Computed values

Calculations on the (010) surface of AuAgBiSe3 [P21/m] (8.2 Å film) with HSE06 yield an ionization energy of 5.34 eV.
Calculations on A15 Cr3Rh [Pm-3n] with PBEsol yield an electronic density of states near the Fermi level (within about 0.4 eV) of 1.420 states/eV per atom.
Calculations on a W atom occupying a Ga lattice site (W_Ga) in GaS [R-3m, No. 166] (on 1 of 14 sublattice sites) with mBEEF yield a net spin magnetization integrated over the cell of 1 Bohr magnetons and a max. atomic spin moment ms of 0.675 Bohr magnetons.
Calculations on a 2D slab of MoNbSe3Te [Pmn21, No. 31] (number of layers: 1) with LDA (remark: doubtful: it includes the strain energy of another functional's geometry) yield an E_form of -0.60 eV/atom.
Calculations on a Fe atom occupying a Zn lattice site (Fe_Zn) in ZnN6 [C2, No. 5] (on 1 of 4 sublattice sites) with r²SCAN yield a net spin magnetization integrated over the cell of 4 Bohr magnetons and a max. atomic spin moment ms of 3.314 Bohr magnetons.
Calculations on an Al atom occupying a Ni lattice site (Al_Ni) (site 1 of 2) in alpha-MoNiO4 (on 1 of 4 sublattice sites) with r²SCAN yield a calculated maximum gap around the Fermi energy of 1.837 eV and a calculated ε(lowest unoccupied) − ε(highest occupied) of 0.000 eV. Experiment gives undoped MoNiO4 (C2/m) a band gap of 2.2 eV.
With r²SCAN, we obtain for the CsO3Cl (11-20) surface [R3m, No. 160] (film thickness 6.3 Å) an electron affinity of 0.58 eV.
Calculations on a B atom occupying a Pt lattice site (B_Pt) (site 1 of 3) in PtS [P42/m, No. 84] (on 1 of 16 sublattice sites) with MS-PBEl yield a net spin magnetization integrated over the cell of 0.997 Bohr magnetons and a max. atomic spin moment ms of 0.309 Bohr magnetons.
With vdW-DF-cx, we obtain for a thin (010)-oriented layer of GaNaK2As2 (≈7 Å thick, K → Rb substitution at the outermost K sites) an electron affinity of 0.34 eV.
With r2SCAN+D3(BJ), we obtain for neutral interstitial Cl (Cl_i) in AlSCl [P21/m, No. 11] (48-atom simulation cell) a maximum change in position of a host atom of 0.991 Å.
With HSE06, we obtain for Ga substituting for Ta in B-Ta2O5 [C2/c] (12.5% Ga) a calculated maximum gap around the Fermi energy of 2.267 eV, a calculated ε(lowest unoccupied) − ε(highest occupied) of 2.267 eV, a net spin magnetization integrated over the cell of 2 Bohr magnetons and a max. atomic spin moment ms of 0.822 Bohr magnetons. In the lab, undoped Ta2O5 (phase not stated) shows a band gap of 4.0 eV (approximate).
Calculations on ordered ZrSe0.5S0.5 [Pc, No. 7] with mTASK (remark: doubtful: the gap is so narrow that the bands may be inverted) yield a harmonic average of the effective mass of holes over crystal directions of 0.123 m_0.
With r²SCAN, we obtain for a thin (100)-oriented layer of Y5P4S (≈9-Å-thick layer, film plane {310} in the underlying cubic frame, outermost Y exchanged for La) an electronic density of states near the Fermi level (within about 0.2 eV) of 0.221 states/eV per atom.
With LAK, we obtain for Al4Pt2MoTi [Pmm2, No. 25] an electronic density of states near the Fermi level (within about 0.4 eV) of 0.596 states/eV per atom.
With r²SCAN, we obtain for Ni3CaO4 [Pm-3n, No. 223] an electronic density of states near the Fermi level (within about 0.4 eV) of 0.290 states/eV per atom.
Calculations on SnLiRbCl6 [P312, No. 149] with HSE12 yield a calculated minimum direct band gap of 4.950 eV.
Calculations on a Cd atom occupying an In lattice site (Cd_In) in InPd2Ti2Sb [Fdd2, No. 43] (on 1 of 4 sublattice sites) with r2SCAN+D3(BJ)-ATM yield a calculated maximum gap around the Fermi energy of 0.370 eV and a calculated ε(lowest unoccupied) − ε(highest occupied) of 0.000 eV.
Calculations on In2Ga3BAs6 [Pm] with MS2 (remark: doubtful: it includes the strain energy of another functional's geometry) yield an E_form of -0.13 eV/atom.
With r²SCAN, we obtain for Ta2Si [I4/mcm, No. 140] a lattice constant a of 6.167 Å and a unit-cell edge length c of 5.051 Å. Experimentally, it has a = 6.157, c = 5.039 Å (Al2Cu type, tetragonal).
Calculations on the (100) surface of Ni2HfGe2 [I4/mmm] (7.6 Å film) with r2SCAN+rVV10 yield a surface energy per unit area of 2.24 J m-2.
With HSE06, we obtain for InGaS2 [P21/m] a calculated band-gap energy of 1.55 eV.
Calculations on a neutral S vacancy (site 1 of 2) in Sb6S2Se4Te3 [P1] (30-atom cell, from the pure elements) with r2SCAN+D3(BJ) yield an E_form of 1.72 eV.
With HSE06, we obtain for ZnAu3 [P-6m2, No. 187] (remark: doubtful) an electronic density of states near the Fermi level (within about 0.4 eV) of 0.335 states/eV per atom.
With HSE06+D3(BJ), we obtain for a Ge atom occupying a Ta lattice site (Ge_Ta) in 2Ha-TaSe2 (on 1 of 8 sublattice sites) a substitutional energy of 3.80 eV.